First-principles data

According to mBJ, Au1 Ga1 O1 S1 (P2₁/c, monoclinic) has a median energy of the optical transitions of 6.604 eV.
According to PBEsol, In1 Na4 S8 Sc1 Y2 (C2/m, monoclinic) (ε_biax = +3% in the (100) plane, all other strains zero) has a median energy of the optical transitions of 5.268 eV, an energy relative to the unstrained cell of 12.78 meV/atom and a mean in-plane stress, positive in tension of 3.124 GPa.
At the G0W0+BSE level, Ca3As2 (P63/mmc) shows a median energy of the optical transitions of 4.026 eV.
According to r2SCAN, F3 O3 Se1 Tl3 (R3, rhombohedral) (constrained to the Tl₃TeO₃F₃ lattice) has a median energy of the optical transitions of 7.029 eV.
At the LDA level, B1 magnesium telluride (+1% strain applied along the [001] axis) shows a median energy of the optical transitions of 4.258 eV, an energy relative to the unstrained cell of 0.710 meV/atom and a uniaxial stress, positive in tension of 0.906 GPa.
According to MVS, rubidium hexafluoroscandate (Fm3̄m, cubic) has a median energy of the optical transitions of 17.31 eV.
According to mTASK, 4H-stannic sulfide (-2% strain applied along the [112̄0] axis) has a median energy of the optical transitions of 7.359 eV.
According to r2SCAN+rVV10, Hf1 S3 Se5 Sn3 (P3m1, trigonal) (ε_biax = +1% in the (0001) plane) has a median energy of the optical transitions of 4.822 eV, an energy relative to the unstrained cell of 2.174 meV/atom and a mean in-plane stress, positive in tension of 1.418 GPa.
According to PBEsol, 3R-silver aluminium oxide has a median energy of the optical transitions of 4.841 eV.
At the r2SCAN level, Ba3 Mo1 O6 (C2/m, monoclinic) shows a median energy of the optical transitions of 7.617 eV.
According to PBEsol, Cu2 Fr1 Li1 Na2 P2 (C2/m, monoclinic) (at 1 gigapascals) has a median energy of the optical transitions of 2.763 eV.
At the PBEsol level, Ba2BiTaO6 (R-3) (at 6 GPa) shows a median energy of the optical transitions of 6.708 eV.
At the PBEsol level, Ac1 Li2 Na1 P2 (P3̄m1, trigonal) (uniaxial [0001] strain of +1.6%, laterally clamped) shows a median energy of the optical transitions of 3.445 eV, an energy relative to the unstrained cell of 1.287 meV/atom and a uniaxial stress, positive in tension of 1.382 GPa.
According to rev-vdW-DF2, C5 N4 (R3c, rhombohedral) (ε_biax = +3% in the (112̄0) plane) has a median energy of the optical transitions of 7.926 eV, an energy relative to the unstrained cell of 1.221 meV/atom and a mean in-plane stress, positive in tension of 0.650 GPa.
According to r2SCAN+D3(BJ), skippenite (Bi2Se2Te) (R-3m) (+3.6% uniaxial strain along [0001], other dimensions held) has a median energy of the optical transitions of 2.595 eV, an energy relative to the unstrained cell of 3.509 meV/atom and a uniaxial stress, positive in tension of 0.952 GPa.
At the Hartree-Fock level, Ba3CdO4 (Amm2) (on the lattice of Ba3PbO4) shows a median energy of the optical transitions of 17.31 eV.
According to PBEsol, F6 Pb2 Zn1 (I4/mmm, tetragonal) (constrained to the Ba₂ZnF₆ lattice) has a median energy of the optical transitions of 7.451 eV.
According to HSE06+BSE, As1 Bi1 Cs4 O5 (Cm, monoclinic) has a median energy of the optical transitions of 7.426 eV.
At the TASK level, tetragonal caesium tin bromide shows a median energy of the optical transitions of 5.434 eV.
At the LDA level, chalcopyrite CuBSe₂ (I4̄2d, tetragonal) shows a median energy of the optical transitions of 4.559 eV.
According to r2SCAN, Cd1 O4 Pb1 Zn1 (P2/m, monoclinic) has a median energy of the optical transitions of 6.085 eV.
At the TASK level, YScO3 (Pnma) shows a median energy of the optical transitions of 9.925 eV.
At the PBEsol level, Ag2 Li2 S4 Ti1 (I4̄2m, tetragonal) shows a median energy of the optical transitions of 4.033 eV.
According to PBEsol, KBa2O6Br (R-3) (on the lattice of KBa2O6I) has a median energy of the optical transitions of 8.175 eV.